{"compound": "SrLa2F8", "space_group": "C2/m", "method": "DFT-PBEsol", "formation energy from the elements [eV/atom]": -4.04}
{"compound": "Zr2Ag2AlGa", "space_group": "P-6m2, No. 187", "method": "r2SCAN+SOC", "remark": "doubtful: it includes the strain energy of another functional's geometry", "ZrAgAl–ZrAgGa mixing energy (P-6m2 endmembers as reference) [meV atom⁻¹]": 0.465}
{"compound": "Cs2SeSO5", "space_group": "P1, No. 1", "method": "hybrid DFT (HSE06)", "calculated minimum direct band gap [eV]": 5.184}
{"compound": "Y2Se3 (yttrium(III) selenide)", "space_group": "C2/m, No. 12", "method": "hybrid DFT (HSE06)", "volume [Å^3/atom]": 28.9}